First-principles data

4H-silicon carbide (P63mc, no. 186), Si-site Mg (Mg(Si)), 4H polytype, charge -1, spin 1/2, on the quasi-cubic site of Si, about Cs symmetry, nucleus: C with 4 Si at 1.88 to 1.89 Å, 2.97 Å from the atom with the most spin, mean of 2 alike by DFT-HSE06 -> isotropic ¹³C hyperfine coupling constant 2.61 MHz, b(¹³C) (where A∥ = a + 2b) 1.72 MHz, Voronoi atomic spin population ρ 0.012 electrons, N_s↑ − N_s↓ in the atom's PAW sphere 0.001 electrons, net p-electron spin within the atom's projector augmented-wave sphere 0.007 electrons
C (Fd-3m), Cl on C's site, charge -1, spin 1, about C2v symmetry, nucleus: C with 3 C at 1.48 to 1.49 Å and 1 Cl at 2.08 Å, with the most spin, mean of 2 alike by DD-PBE0 on HSE06 geometries -> isotropic ¹³C hyperfine coupling constant 84.4 MHz, b(¹³C) (where A∥ = a + 2b) 32.2 MHz, Voronoi atomic spin population ρ 0.529 electrons